DFT results

Within PBEsol+D3(BJ), CSe$_2$ (Cmce) (under an applied pressure of 4.5 GPa) is found to have a V/N of 20.1 Å^3/atom.